Calculated properties

tetragonal TiRhRuTa in P4mm | GGA-PBEsol | DOS within ~0.2 eV of E_F 0.799 states/eV per atom | average Fermi velocity 3.769 10⁵ m/s | G_VRH 87.56 GPa | E_Hill 234.6 GPa | elastic modulus C11 404.4 GPa | elastic modulus C12 154.7 GPa